| crystal | symmetry | theory | result |
|---|---|---|---|
| LiTlY2Cl8 | P2/m, #10 | r²SCAN+rVV10 | number of 6s electrons per thallium atom in filled states 2.0; barycentre of the filled part of the Tl 6s band referenced to the valence band edge Ev -2.88 eV; number of 6p electrons per thallium atom in filled states 0.8; number of 4d electrons per yttrium atom in filled states 1.5; number of 3p electrons per chlorine atom in filled states 5.5; barycentre of the filled part of the Cl 3p band referenced to the valence band edge Ev -2.59 eV |
| TlAgSnS3 | Pnma, #62 | r²SCAN | number of 6s electrons per thallium atom in filled states 1.9; barycentre of the filled part of the Tl 6s band referenced to the valence band edge Ev -4.68 eV; number of 6p electrons per thallium atom in filled states 1.0; number of 4d electrons per silver atom in filled states 9.8; barycentre of the filled part of the Ag 4d band referenced to the valence band edge Ev -3.57 eV; number of 5s electrons per tin atom in filled states 1.2 |
| SrAg2TiS4 | I222, #23 | r²SCAN | number of 4d electrons per silver atom in filled states 9.8; barycentre of the filled part of the Ag 4d band referenced to the valence band edge Ev -4.60 eV; number of 3d electrons per titanium atom in filled states 2.6; barycentre of the filled part of the Ti 3d band referenced to the valence band edge Ev -3.72 eV; number of 3p electrons per sulfur atom in filled states 4.9; barycentre of the filled part of the S 3p band referenced to the valence band edge Ev -3.79 eV |
| TiV3C2As2 | P3m1, #156 | r²SCAN | number of 4s electrons per arsenic atom in filled states 1.6; centre of gravity of the occupied As 4s states with respect to the Fermi energy -11.87 eV; number of 4p electrons per arsenic atom in filled states 3.7; centre of gravity of the occupied As 4p states with respect to the Fermi energy -4.10 eV |
| C15H11NO4S | P-1, #2 | r²SCAN+rVV10 | number of 2p electrons per carbon atom in filled states 2.8; barycentre of the filled part of the C 2p band referenced to the valence band edge Ev -4.64 eV; number of 1s electrons per hydrogen atom in filled states 0.7; barycentre of the filled part of the H 1s band referenced to the valence band edge Ev -5.80 eV; number of 2p electrons per oxygen atom in filled states 4.6; barycentre of the filled part of the O 2p band referenced to the valence band edge Ev -3.52 eV |
| TaW | Imma | r²SCAN | number of 5d electrons per tantalum atom in filled states 4.0; centre of gravity of the occupied Ta 5d states with respect to the Fermi energy -2.18 eV; number of 5d electrons per tungsten atom in filled states 5.0; centre of gravity of the occupied W 5d states with respect to the Fermi energy -2.20 eV |
| SnTaSe2 | C2, #5 | r²SCAN | number of 4p electrons per selenium atom in filled states 4.4; centre of gravity of the occupied Se 4p states with respect to the Fermi energy -3.71 eV |
| BaGa4O7 | P63/m, #176 | r²SCAN | number of 5p electrons per barium atom in filled states 5.9; barycentre of the filled part of the Ba 5p band referenced to the valence band edge Ev -10.25 eV; number of 4s electrons per gallium atom in filled states 0.5; barycentre of the filled part of the Ga 4s band referenced to the valence band edge Ev -5.22 eV; number of 4p electrons per gallium atom in filled states 0.8; barycentre of the filled part of the Ga 4p band referenced to the valence band edge Ev -3.05 eV |